1. Sr3In11 (Immm): r²SCAN plasma energy 4.3 eV, root mean square Fermi speed 0.75 ×10⁶ m/s, coupling weighted logarithmic mean phonon energy 7.0 meV, coupling weighted root mean square phonon energy 9.1 meV, lambda times mean square phonon energy 48 meV², phonon energy below which half of lambda lies 6.9 meV
2. hexagonal Hf4BiAsP2 (No. 187): PBEsol+SOC plasma energy 2.1 eV, root mean square Fermi speed 0.38 ×10⁶ m/s, states of both spins at Fermi level 0.23 per eV per atom, electron phonon coupling lambda 0.16, transport electron phonon coupling 0.17, phonon energy below which half of the transport coupling lies 14 meV
3. VIr3 (Pm-3m): r²SCAN plasma energy 5.6 eV, root mean square Fermi speed 0.63 ×10⁶ m/s, states of both spins at Fermi level 0.42 per eV per atom, electron phonon coupling lambda 0.29, transport electron phonon coupling 0.31, phonon energy below which half of the transport coupling lies 18 meV
4. hexagonal LaAuGe (No. 186): r²SCAN plasma energy (a) 1.7 eV, plasma energy (c) 0.90 eV
5. Mg2Rh (I4/mmm): r²SCAN plasma energy 5.6 eV, root mean square Fermi speed 0.81 ×10⁶ m/s, coupling weighted logarithmic mean phonon energy 16 meV, coupling weighted root mean square phonon energy 24 meV, lambda times mean square phonon energy 93 meV², phonon energy below which half of lambda lies 15 meV
6. ThTc2 (P63/mmc): PBEsol+SOC plasma energy 3.5 eV, root mean square Fermi speed 0.33 ×10⁶ m/s, coupling weighted logarithmic mean phonon energy 10 meV, coupling weighted root mean square phonon energy 14 meV, lambda times mean square phonon energy 130 meV², phonon energy below which half of lambda lies 11 meV
7. HfZr2B6 (P6/mmm): r²SCAN plasma energy (a) 4.7 eV, plasma energy (c) 4.5 eV
8. C15 SrPt2: r²SCAN plasma energy 4.5 eV, root mean square Fermi speed 0.46 ×10⁶ m/s, coupling weighted logarithmic mean phonon energy 11 meV, coupling weighted root mean square phonon energy 11 meV, lambda times mean square phonon energy 70 meV², phonon energy below which half of lambda lies 11 meV